Computed values

Task: estimate the r²SCAN + spin-orbit coupling result for CaIr2B2 in Fddd, orthorhombic (remark: The undoped crystal's own electrons and holes change the coefficient by 10 μV/K or more up to 10²¹ per cm³ at 300 K, up to 10²¹ at 600 K and up to 10²¹ at 900 K, and the second set's often at heavier doping and lower temperature too. Those values hang on the overlap, and on giving electrons and holes the same relaxation time. r2SCAN can close a real gap. HSE06 gives these bands no gap).
Answer: intrinsic charge-carrier density (ni, 300 K) 9.7e+20 cm⁻³, intrinsic charge-carrier density (ni, 600 K) 1e+21 cm⁻³ and intrinsic charge-carrier density (ni, 900 K) 1.1e+21 cm⁻³

Task: estimate the r²SCAN result for BaPdPtSb2 in I4/mmm, tetragonal.
Answer: superconducting energy gap 0.053 meV, London magnetic penetration depth 63 nm, coherence length 1700 nm, renormalized Sommerfeld coefficient γ0(1 + λep) 6.0 mJ/(K² mol of formula units), density of states at the Fermi level for both spins 0.36 per eV per atom and plasma frequency ωp 3.7 eV

Task: estimate the r²SCAN result for Na2Er2B2TeO10 in P2_1/c, monoclinic (at T = 300 K).
Answer: phonon frequency at 50% of cumulative κ_lat (grain size 100 nm) 65 1/cm and phonon frequency at 90% of cumulative κ_lat (grain size 100 nm) 194 1/cm

Task: estimate the HSE06 result for MgNb4O10 in P1, triclinic.
Answer: electronic dielectric constant 6.55, refraction index 2.56, double refraction 0.516, sub-bandgap reflectance 0.192 and electronic contribution to the polarizability 27.5 Å³ per formula unit

Task: estimate the HSE06 + spin-orbit coupling result for Ag2CdSnSe4 in I-42m.
Answer: intrinsic electrical conductivity divided by the relaxation time at 600 K 0.0052 ×10¹⁸ per Ω m s and intrinsic electrical conductivity divided by the relaxation time at 900 K 0.087 ×10¹⁸ per Ω m s

Task: estimate the r²SCAN + spin-orbit coupling result for Zr2TiPd4As4 in Pm, monoclinic (remark: The undoped crystal's own electrons and holes change the coefficient by 10 μV/K or more up to 10²⁰ per cm³ at 300 K, up to 10²¹ at 600 K and up to 10²¹ at 900 K, and the second set's often at heavier doping and lower temperature too. Those values, of which some even have their sign reversed, hang on the overlap, and on giving electrons and holes the same relaxation time. r2SCAN can close a real gap. HSE06 gives these bands no gap).
Answer: intrinsic electrical conductivity divided by the relaxation time at room temperature 23 ×10¹⁸ per Ω m s, intrinsic electrical conductivity divided by the relaxation time at 600 K 26 ×10¹⁸ per Ω m s and intrinsic electrical conductivity divided by the relaxation time at 900 K 29 ×10¹⁸ per Ω m s

Q: What does r²SCAN+U+rVV10 give for CsCoCl3 in P6_3/mmc, hexagonal?
A: The root mean square atomic displacement (Cs, ∥ c, 298 K) is 0.170 angstrom, the Cs RMS displacement ⊥ c at 298 K is 0.143 angstrom, the root mean square atomic displacement (Co, ∥ c, 298 K) is 0.111 angstrom, the Co RMS displacement ⊥ c at 298 K is 0.127 angstrom, the root mean square atomic displacement (Cl, ∥ c, 298 K) is 0.130 angstrom and the Cl RMS displacement ⊥ c at 298 K is 0.133 angstrom.

Q: What does r²SCAN+rVV10 give for SrThP2S8 in P4_2/mbc, tetragonal (at T = 600 K)?
A: The cutoff frequency for 50% of the phonon heat transport is 29 1/cm and the cutoff frequency for 90% of the phonon heat transport is 62 1/cm.

Task: estimate the r²SCAN result for BaAlGeH in P3m1, trigonal.
Answer: static dielectric constant κ 18.0

Q: What does r²SCAN + spin-orbit coupling give for Be2Ge2AsP3 in C2, monoclinic (remark: The undoped crystal's own electrons and holes change the coefficient by 10 μV/K or more up to 10¹⁸ per cm³ at 900 K, and the second set's often at heavier doping and lower temperature too. Those values hang on the gap, and on giving electrons and holes the same relaxation time. r2SCAN usually makes a gap too narrow. HSE06 gives these bands a gap of 1.44 eV)?
A: The intrinsic electrical conductivity divided by the relaxation time at 600 K is 0.00031 ×10¹⁸ per Ω m s and the intrinsic electrical conductivity divided by the relaxation time at 900 K is 0.016 ×10¹⁸ per Ω m s.

Q: What does r²SCAN+U and HSE06 give for NiInGaF6 in P312, trigonal?
A: The frequency of the most intense IR-active phonon is 378 1/cm, the highest infrared intensity among the vibrational modes is 798 km/mol, the sum of IR intensities is 2108 km/mol and the max. polar LO freq. is 523 1/cm.

Task: estimate the r²SCAN result for Ga7AlO12 in P-1, triclinic.
Answer: electronic dielectric constant 3.66, lattice contribution to the static dielectric constant 6.96, refraction index 1.91, double refraction 0.028, sub-bandgap reflectance 0.098 and electronic contribution to the polarizability 23.2 Å³ per formula unit

Task: estimate the r²SCAN result for TiP2 in Pnma, orthorhombic.
Answer: Ti phonon band center 270 1/cm and P phonon band center 285 1/cm

Task: estimate the r²SCAN + spin-orbit coupling result for BaAg2SiTe2Se2 in C2, monoclinic (remark: The undoped crystal's own electrons and holes change the coefficient by 10 μV/K or more up to 10¹⁸ per cm³ at 600 K and up to 10¹⁹ at 900 K, and the second set's often at heavier doping and lower temperature too. Those values hang on the gap, and on giving electrons and holes the same relaxation time. r2SCAN usually makes a gap too narrow. HSE06 gives these bands a gap of 0.93 eV).
Answer: 300 K undoped thermopower along the axis of third-highest σ 131 μV/K, 600 K undoped thermopower along the axis of third-highest σ 80 μV/K and 900 K undoped thermopower along the axis of third-highest σ 67 μV/K

Task: estimate the PBEsol+U result for CaRu2O6 in P-31m.
Answer: frequency of the most intense IR-active phonon 484 1/cm, highest infrared intensity among the vibrational modes 9291 km/mol, sum of IR intensities 12423 km/mol and max. polar LO freq. 670 1/cm

Task: estimate the r²SCAN result for Ca2LaTaN4 in Pmn21 (remark: signs depend on the cell's orientation).
Answer: second-order nonlinear coefficient d33 12.5 pm/V, second-order nonlinear coefficient d32 -4.95 pm/V and second-order nonlinear coefficient d31 -4.47 pm/V

Q: What does r²SCAN give for La3CrWO6S3 in P6_3/m, hexagonal (at T = 600 K)?
A: The phonon frequency at 50% of cumulative κ_lat (grain size 100 nm) is 69 1/cm and the phonon frequency at 90% of cumulative κ_lat (grain size 100 nm) is 325 1/cm.

Task: estimate the HSE06 + spin-orbit coupling result for mobile holes (h⁺) in RbAg3S2 in C2/m, monoclinic.
Answer: 900 K Seebeck coefficient when doped to 1e+18 carriers per cubic centimeter 686 μV/K, 900 K Seebeck coefficient when doped to 1e+19 carriers per cubic centimeter 505 μV/K, 900 K Seebeck coefficient when doped to 1e+20 carriers per cubic centimeter 309 μV/K and 900 K Seebeck coefficient when doped to 1e+21 carriers per cubic centimeter 131 μV/K

Q: What does r²SCAN give for LaB2O4F in Pbca?
A: The max. polar LO freq. is 1582 1/cm.

Task: estimate the r²SCAN+U and HSE06 result for Ruddlesden-Popper K3Mn2F7.
Answer: max. polar LO freq. 496 1/cm

Task: estimate the r²SCAN result for Rb2PtF6 in P-3m1.
Answer: root mean square atomic displacement (Rb, ∥ c, 298 K) 0.141 angstrom, Rb RMS displacement ⊥ c at 298 K 0.130 angstrom, root mean square atomic displacement (Pt, ∥ c, 298 K) 0.113 angstrom, Pt RMS displacement ⊥ c at 298 K 0.100 angstrom, root mean square atomic displacement (F, ∥ c, 298 K) 0.151 angstrom and F RMS displacement ⊥ c at 298 K 0.140 angstrom

Q: What does HSE06 + spin-orbit coupling give for CaAlSiH in P3m1, trigonal?
A: The intrinsic a-axis thermopower at 600 K is -359 μV/K, the intrinsic a-axis thermopower at 900 K is -270 μV/K, the c-axis Seebeck coefficient αc (undoped, T = 600 K) is 338 μV/K and the c-axis Seebeck coefficient αc (undoped, T = 900 K) is 179 μV/K.

Task: estimate the r²SCAN result for ZnAlON in Pmc2_1, orthorhombic.
Answer: one-dimensional root-mean-square displacement of zinc at 0 K 4.1 pm and one-dimensional root-mean-square displacement of zinc at room temperature 7.5 pm

Task: estimate the r²SCAN result for K2P2O5F2 in C2/c, monoclinic.
Answer: square root of the per-axis mean-square displacement (MSD) of K at 298 K 0.161 angstrom, square root of the per-axis mean-square displacement (MSD) of P at 298 K 0.141 angstrom, square root of the per-axis mean-square displacement (MSD) of O at 298 K 0.168 angstrom and square root of the per-axis mean-square displacement (MSD) of F at 298 K 0.195 angstrom